DFT results

r2SCAN+SOC predicts that BaPdCuGa (R3m) has a theoretical band gap E$_g$ of 0.00 eV.

LDA (VWN) gives Te$_2$O$_3$F$_2$ (P$\bar{1}$, No. 2) a theoretical band gap E$_g$ of 3.34 eV.

DFT-HSE06 predicts that TiTaRe$_2$Mo$_2$ (Imm2, No. 44) has a theoretical band gap E$_g$ of 0.00 eV.

DFT-r2SCAN predicts that Pt$_4$Cu$_3$AgSb$_8$ (P$\bar{3}$m1, No. 164) (on the lattice of Pt4Cu3AgBi8) has a theoretical band gap E$_g$ of 0.00 eV.

MS1 predicts that PdGeS4 (P2/m) (on the lattice of PdGeSe4) has a theoretical band gap E$_g$ of 0.72 eV.

HSE03 predicts that Nb$_3$VSe$_{10}$ (Pm, No. 6) (+1% biaxial strain in the (001) plane) has a theoretical band gap E$_g$ of 0.26 eV.

HSE06+D3(BJ) gives C10H12Br2CuN4O2 (P-1) (at 2 GPa) a theoretical band gap E$_g$ of 2.36 eV.

DFT-r2SCAN gives C$_4$H$_8$N$_{10}$O$_8$ (P$\bar{1}$, No. 2) (-3% biaxial strain in the (001) plane) a theoretical band gap E$_g$ of 2.84 eV.